Calculated properties

r2SCAN predicts that the coincidence interface of Mo(110) with N-terminated WC-type TaN(0001) (domain-matched at 15:14 surface unit cells, 0.4° twist, TaN carrying strains of 1.4% and -0.7%) (remark: an idealized interface) has a shortest distance between molybdenum and nitrogen atoms on opposite sides of the interface of 2.14 Å and a shortest distance between molybdenum and tantalum atoms on opposite sides of the interface of 2.81 Å.